{"compound": "reaction Ru(dmpd)2* + O* → Ru(CH3C(CH2)CHC(CH2)CH2)(dmpd)* + OH* on Ru(10-15) precovered with 5.9 O per nm²", "system": "1.69 nm² cell, dmpd: 2,4-dimethylpentadienyl", "method": "RPBE//rev-vdW-DF2", "remark": "the layer rearranges into a higher form than its reference, and a lower one may exist; the search may have missed a lower arrangement of the layer; it binds differently on the clean surface; the clean surface's cell may differ in width", "ETS(covered) − ETS(clean), both relative to the gas phase [eV]": 2.09}